Computed values

PBEsol gives Ti3TaIn2C2 in P3m1 a formation energy from the elements of -0.71 eV atom⁻¹.
r²SCAN gives hexagonal Pt₃Ni₃Ge₂Si in P6̄2m a formation energy from the elements of -0.46 eV atom⁻¹.
HSE06 gives tetragonal Ti₄V₄C₃N in I4mm a formation energy from the elements of -0.87 eV atom⁻¹.
LDA predicts that tetragonal CaYPt₂ in P4/mmm has a formation energy from the elements of -1.08 eV atom⁻¹.
rVV10 predicts that monoclinic Pt₂Pd₂Te₆SeS in Cm has a formation energy from the elements of -0.31 eV atom⁻¹.
RPA@PBEsol predicts that L21 MnRh₂Ti (remark: doubtful: it includes the strain energy of another functional's geometry) has a formation energy from the elements of -0.66 eV atom⁻¹.
HSE06 predicts that monoclinic TiNi₂Pt₂ in C2/m has a formation energy from the elements of -0.51 eV atom⁻¹.
LAK gives tetragonal TaNi₆Ga in P4/mmm (remark: doubtful: it includes the strain energy of another functional's geometry) a formation energy from the elements of -0.23 eV atom⁻¹.
SG4 predicts that In3B2AsSb4 in R3m has a formation energy from the elements of 0.36 eV atom⁻¹.
PBEsol predicts that trigonal Sc₆O in P3̄1m has a formation energy from the elements of -0.87 eV atom⁻¹.
mBEEF predicts that triclinic BaBS₃ in P1 (remark: doubtful: it includes the strain energy of another functional's geometry) has a formation energy from the elements of -1.28 eV atom⁻¹.
LDA predicts that Sr4O2SBr2 in C2/m (remark: doubtful: it includes the strain energy of another functional's geometry) has a formation energy from the elements of -2.63 eV atom⁻¹.
PBEsol gives cubic Ra₂ScBiO₆ in Fm3̄m a formation energy from the elements of -2.45 eV atom⁻¹.
r²SCAN+SOC gives Sr2ZnCd3Ge2Si2 in C2 a formation energy from the elements of -0.31 eV atom⁻¹.
r²SCAN gives trigonal TaNbW₂C₂ in P3m1 a formation energy from the elements of -0.38 eV atom⁻¹.
HSE06 gives trigonal Ag₂Ga₃ in P3̄m1 a formation energy from the elements of 0.08 eV atom⁻¹.
SevenNet-0 (machine-learned potential) gives orthorhombic LaNdIn₂O₂ in Imma a formation energy from the elements of -2.12 eV atom⁻¹.
PBEsol predicts that Pd3AuSn2 in P-3m1 has a formation energy from the elements of -0.45 eV atom⁻¹.
MACE-MPA-0 (machine-learned potential) gives orthorhombic CsIO₃ in Pmn2₁ a formation energy from the elements of -1.17 eV atom⁻¹. Experimentally, CsIO3 (phase not stated) has a formation enthalpy of -526.3 kJ/mol (298 K).
MACE-MPA-0 (machine-learned potential) gives orthorhombic WTaNbAl₉ in Fmm2 a formation energy from the elements of -0.32 eV atom⁻¹.
r²SCAN predicts that orthorhombic InAlPSb in Pmc2₁ has a formation energy from the elements of -0.38 eV atom⁻¹.
PBEsol predicts that orthorhombic CoCuAl₂ in Pmc2₁ has a formation energy from the elements of -0.33 eV atom⁻¹.
r²SCAN+SOC predicts that hexagonal Zr₃N in P6₃22 has a formation energy from the elements of -1.05 eV atom⁻¹.
r²SCAN+rVV10 gives monoclinic Pt₂Si₂S₅O in Cm a formation energy from the elements of -0.87 eV atom⁻¹.